Calculations on Cs3NpF7 (space group Cm, no. 8) with r2SCAN+U yield a ⟨q_Bader⟩(Cs) of 0.93 e, a ⟨q_Bader⟩(Np) of 2.81 e and a ⟨q_Bader⟩(F) of -0.80 e.

Calculations on Pd8GaSn2 (space group Immm, no. 71) with r2SCAN yield a ⟨q_Bader⟩(Pd) of -0.29 e, a ⟨q_Bader⟩(Ga) of 0.66 e and a ⟨q_Bader⟩(Sn) of 0.83 e.

Calculations on Li2CaHgCl6 (space group R3, no. 146) with r2SCAN yield a ⟨q_Bader⟩(Li) of 0.92 e, a ⟨q_Bader⟩(Ca) of 1.61 e, a ⟨q_Bader⟩(Hg) of 0.99 e and a ⟨q_Bader⟩(Cl) of -0.74 e.

Calculations on La4Rh4Ge3 (space group C2/c, no. 15) with r2SCAN yield a ⟨q_Bader⟩(La) of 1.40 e, a ⟨q_Bader⟩(Rh) of -1.01 e and a ⟨q_Bader⟩(Ge) of -0.52 e.

Calculations on pyrochlore dysprosium titanate with r2SCAN yield a ⟨q_Bader⟩(Dy) of 2.23 e, a ⟨q_Bader⟩(Ti) of 2.39 e and a ⟨q_Bader⟩(O) of -1.32 e.

With r2SCAN, we obtain for HfZr2 (space group Cmcm) a ⟨q_Bader⟩(Hf) of -0.59 e and a ⟨q_Bader⟩(Zr) of 0.29 e.

Calculations on Mn2Rh4GaGe (space group R-3m, no. 166) with r2SCAN yield a ⟨q_Bader⟩(Mn) of 0.87 e, a ⟨q_Bader⟩(Rh) of -0.66 e, a ⟨q_Bader⟩(Ga) of 0.54 e and a ⟨q_Bader⟩(Ge) of 0.35 e.

Calculations on CrFeB3 (space group Cmcm, no. 63) with r2SCAN yield a ⟨q_Bader⟩(Cr) of 1.12 e, a ⟨q_Bader⟩(Fe) of 0.50 e and a ⟨q_Bader⟩(B) of -0.54 e.